According to SevenNet-l3i5 (machine-learned potential), ordered Mg0.5Zn0.5O (space group R-3m) has an average volume per atom of 9.9 Å3/atom. At the PBEsol level, LiVO2 (space group P4/mmm) (remark: not the ground state) shows an average volume per atom of 8.1 Å3/atom.